First-principles data

short-circuited metal-insulator-metal stack (metal: Cu(111), insulator: wurtzite Zn0.67Mg0.33O(0001)), single-domain ordered alloy film of 8 cation planes, less abundant cation in zigzag chains, atomically sharp contacts to fcc copper strained to the film, first plane at the interface P points away from / r2SCAN+rVV10 (remark: not checked against measurements) / PDOS of cation plane 1 at the Fermi level: 0.013 per eV per cation / PDOS of cation plane 2 at the Fermi level: 0.0012 per eV per cation / PDOS of cation plane 3 at the Fermi level: 0.00010 per eV per cation / PDOS of cation plane 4 at the Fermi level: 1.7e-05 per eV per cation / PDOS of cation plane 5 at the Fermi level: 4.6e-05 per eV per cation / PDOS of cation plane 6 at the Fermi level: 0.00066 per eV per cation
amorphous In-Ga oxide (In:Ga = 3:1), O atom (neighbours In at 2.05 Å (which has 5 O), In at 2.09 Å (5 O), In at 2.19 Å (5 O); 2.44 Å from the defect) at interstitial H (charge -1; as H on metal; nearest metals In at 1.8 Å, In at 1.9 Å, In at 2.9 Å, In at 3.2 Å and In at 3.3 Å) / r2SCAN ΔSCF (remark: not checked against measurements; a learned potential made the glass; usually not the lowest form at this charge; without the cell's charged background, about 0.2 eV higher per unit of positive charge) / core-electron binding energy shift ΔCEBE of O 1s from the O mean in the defect-free film: -0.76 eV
low-cristobalite SiO2(101) (single-silanol coverage: 4.9 nm⁻²), band of the B-O stretch of O bonded to B and Hf (mixed with the B-O stretch of OH bonded to B and Hf; B-O stretch of O bonded to B and Si; one mode per cell) at the reacting site after the step B-O-H* + HfCl4 → B-O-HfCl3* + HCl (earlier: BCl3 binds at O-H and loses Cl as HCl, then H2O replaces the grafted group's Cl with OH, releasing HCl (twice)), cell covering 1.6 square nanometres / r2SCAN+rVV10 (remark: not checked against measurements; the product may have lower forms) / infrared band strength per cell for out-of-plane polarisation: 63 km/mol
a regular As-As bond with added F near the interface of Al2O3 on As-terminated GaAs(001), 1.0 Å into the GaAs from interface 1, the upper As-terminated (001) face of GaAs against Al2O3 / HSE06 (remark: one site in one model; one charge is only metastable; the passivant doesn't stay bonded at the defect; the defect moves or rebonds away from this site; this method missed its lab check) / ε(+1/0) − E_VBM, GaAs: -0.53 eV